Simulation summary

| compound | symmetry | case | functional | result |
|---|---|---|---|---|
| tetragonal Sc₂MnAgC | P4/mmm, tetragonal | +1.5% uniaxial strain along [001] | MACE-MPA-0 (machine-learned potential) | maximum zone-centre phonon frequency ω_max of the modelled cell 550.5 cm⁻¹; ΔE vs. the undeformed cell 1.147 meV per atom; uniaxial normal stress (compression negative) 1.484 GPa |
| orthorhombic ordered In₀.₂₅Ga₀.₅Al₀.₂₅Sb | Amm2, orthorhombic | - | HSE06 hybrid DFT | maximum zone-centre phonon frequency ω_max of the modelled cell 316.8 cm⁻¹; mixing energy relative to In₃AlSb₄ and Ga₃AlSb₄ in the Amm2 structure 12.18 meV per atom |